Computed values

Compound; Theory; Dipole moment [D]; HOMO energy [eV]; Computed HOMO-LUMO gap [eV]; Zero-point energy [kJ/mol]; Standard entropy at 298 K [J/(mol K)]; Harmonic wavenumber of the strongest infrared band [cm-1]
gaseous InH3(NMe3); PBE0-D3(BJ); 4.31; -7.30; 6.86; 369.7; 374; 1749
gaseous [ZnH(NMe2)]2; PBE0-D3(BJ); 0.63; -6.48; 5.78; 464.1; 467; 441